* As4 La1 P2 Y5 [C2/m]: DFT-HSE06 (remark: doubtful: it includes the strain energy of another functional's geometry) energy of mixing from La3PAs2 and Y3PAs2 in the Immm structure 13.01 meV/atom